DFT results

LDA predicts that intermetallic NiRhPdGa (F-43m, cubic) (under biaxial strain of +1% in the (001) plane) has a net magnetic moment μ of 0.2 μB/atom.

r2SCAN predicts that intermetallic TiNb2Ru4Al (R-3m, rhombohedral) (under biaxial strain of +2% in the (0001) plane) has a density of states N(E) averaged over approximately E_F ± 0.2 eV of 0.458 states/eV per atom, an energy relative to the unstrained structure of 14.68 meV per atom and an avg. in-plane stress (+ = tension) of 7.633 GPa.

WC predicts that the indium gallium aluminum phosphide InGa2Al3P6 (P3m1, trigonal) has a B_0 of 83 GPa.

PET-OMat-S (machine-learned potential) gives Ga2GeN (P63/mmc, hexagonal) (at 12 GPa) a mean atomic volume of 13 Å^3/atom.

r2SCAN+D3(BJ) predicts that Te2O2SeS (Pm, monoclinic) has a lowest photon energy hν with α ≥ 10 μm⁻¹ of 2.452 eV, a R(589 nm) of 33.69 %, a real refractive index (589 nm) of 3.762, a k (589 nm) of 0.118, a real refractive index (193 nm) of 1.139 and a k (193 nm) of 1.762.

WC predicts that Nb3Cr3C2N4 (P3m1, trigonal) has a net magnetic moment μ of 0.5 μB/atom.

PBEsol predicts that intermetallic FeNi8Ag2 (C2/m, monoclinic) has a density of states N(E) averaged over approximately E_F ± 0.4 eV of 1.142 states/eV per atom, a spin polarization P close to the Fermi level of -53.38 % and a maximum local spin moment of 2.769 μ_B.

PBEsol+DMFT gives intermetallic VAl2Fe (Cccm, orthorhombic) a computed band gap of 0.0 eV.